Computed values

Al substituting for Mo at the (114)[1-10] symmetric tilt grain boundary in C11b MoSi2, substituting on the most open Mo site, one solute atom per 0.81 nm²; r2SCAN meta-GGA (remark: not checked against measurements); energy change on moving the solute from a substitutional site in bulk MoSi₂ to the segregation site: -1.80 eV